β-gallium oxide (space group C2/m), In atom occupying a Ga lattice site paired with an O monovacancy, charge +1, spin 1/2, on the Ga site with 4 O at a mean 1.84 Å and the O site with 3 Ga at a mean 1.91 Å, about Cs symmetry, nucleus: Ga with 4 O at 1.82 to 1.92 Å, 5.6 Å from the atom with the most spin by HSE06 (remark: this charge is never the stable one; the isotropic part lacks core polarization) => principal value of A(⁶⁹Ga) closest to zero 26.2 MHz, middle principal value of A(⁶⁹Ga) by magnitude 26.5 MHz, largest-magnitude principal value of the ⁶⁹Ga hyperfine tensor 29.0 MHz
wurtzite gallium nitride (space group P6_3mc), Mn atom occupying a Ga lattice site paired with a Si atom occupying a Ga lattice site, charge +1, spin 2, about Cs symmetry, nucleus: Ga with 4 N at 1.94 to 1.96 Å, 3.16 Å from the atom with the most spin, mean of 2 alike by HSE06 (remark: the isotropic part lacks core polarization) => principal value of A(⁶⁹Ga) closest to zero 13.0 MHz, middle principal value of A(⁶⁹Ga) by magnitude 13.8 MHz, largest-magnitude principal value of the ⁶⁹Ga hyperfine tensor 16.2 MHz
zincblende gallium phosphide, Mg atom occupying a Ga lattice site paired with a P monovacancy, charge -3, spin 1/2, about Cs symmetry, nucleus: Ga with 3 P at 2.42 to 2.51 Å and 1 Mg at 2.95 Å, with the most spin, mean of 2 alike by HSE06 (remark: the isotropic part lacks core polarization) => principal value of A(⁶⁹Ga) closest to zero 1858 MHz, middle principal value of A(⁶⁹Ga) by magnitude 1873 MHz, largest-magnitude principal value of the ⁶⁹Ga hyperfine tensor 1959 MHz
zincblende gallium arsenide (space group F-43m), Fe interstitial, charge +2, spin 2, about C3v symmetry, nucleus: Ga with 4 As at 2.43 to 2.55 Å, 5.02 Å from the atom with the most spin, mean of 3 alike by HSE06 (remark: the isotropic part lacks core polarization) => principal value of A(⁶⁹Ga) closest to zero 1.59 MHz, middle principal value of A(⁶⁹Ga) by magnitude 1.69 MHz, largest-magnitude principal value of the ⁶⁹Ga hyperfine tensor 6.74 MHz